Computed values

crystal, space group, functional, mean distance from the Sr site to its 18 nearest neighbours [Å]
SrNi3ZnAl, #10, r2SCAN meta-GGA, 3.202